[r2SCAN meta-GGA] Sc₃Ti₄ReN₈ (Cm): ΔE_f = -1.77 eV atom⁻¹
[HSE06 hybrid DFT] CsCuS₄ (P2₁2₁2₁): computed band gap E_g = 2.86 eV
[r2SCAN meta-GGA] AcPbGe (Cmcm), (151) surface: surface energy per unit area = 0.57 J/m^2
[r2SCAN meta-GGA] beryllium telluride (P6₃mc), (101̄0) facet: surface energy per unit area = 0.50 J/m^2
[PBE0] TlNbO₄ (P2/c): ΔE_f = -1.90 eV atom⁻¹
[HSE06 hybrid DFT] Tl3NbO4 (Pmn21): atomic volume = 22.9 Å3/atom
[r2SCAN meta-GGA] Sr₂BeWO₆ (Fm3̄m): calculated density = 6.90 g/cc, energy relative to competing phases = 132 meV per atom, cohesive energy per atom = 6.06 eV atom⁻¹
[r²SCAN+rVV10] NaLiMgSiTe4 (Pc): atomic volume = 32.2 Å3/atom
[r2SCAN meta-GGA] ThSi2N4 (Pnma): calculated density = 7.73 g/cc, energy relative to competing phases = 478 meV per atom, cohesive energy per atom = 5.90 eV atom⁻¹
[r2SCAN meta-GGA] Ta3AuAl2C (Fd-3m): atomic volume = 14.8 Å3/atom
[r2SCAN meta-GGA] TaWGe (P6̄2m): magnetic moment per atom = 0.00 μB/atom
[r²SCAN+rVV10] Sr₂SF₂ (P3̄m1): shear modulus = 36 GPa, Young's modulus (Y) = 90 GPa
[r²SCAN+rVV10] CsCu₃Ge₄Si₃S₁₂ (P4̄3n): shear modulus = 25 GPa, Young's modulus (Y) = 62 GPa
[r2SCAN meta-GGA] La2ThAlC (P4/mmm): atomic volume = 27.4 Å3/atom
[r2SCAN meta-GGA] Ti₂CoAl₃ (R3̄m), (112̄0) facet: work function φ = 4.27 eV
[r2SCAN meta-GGA] double perovskite Ba₂ScTaO₆, (100) facet: E_ad (intact H₂, r2SCAN) = -0.14 eV